Si₅GeAs₃P₃, 2D sheet | PET-OMat-S (machine-learned potential) | alloy formation energy referenced to the corresponding Ge₂AsP and Si₂AsP sheets 3.790 meV/atom